Crystal & Symmetry & Theory & Result \\
\hline
KZnCO$_3$F & P$\bar{6}$c2, #188 & DFT-r2SCAN & average net Bader charge per K atom 0.89 e; average net Bader charge per Zn atom 1.43 e; average net Bader charge per C atom 2.37 e; average net Bader charge per O atom -1.29 e; average net Bader charge per F atom -0.82 e \\
Zr$_3$Cu$_4$Si$_2$ & #189 & DFT-r2SCAN & average net Bader charge per Zr atom 1.52 e; average net Bader charge per Cu atom -0.52 e; average net Bader charge per Si atom -1.23 e \\
VNi$_2$Pd$_6$ & #12 & DFT-r2SCAN & average net Bader charge per V atom 1.27 e; average net Bader charge per Ni atom 0.15 e; average net Bader charge per Pd atom -0.26 e \\
Sr$_3$CoTa$_2$O$_9$ & #164 & r2SCAN+U & average net Bader charge per Sr atom 1.65 e; average net Bader charge per Co atom 1.45 e; average net Bader charge per Ta atom 2.96 e; average net Bader charge per O atom -1.37 e \\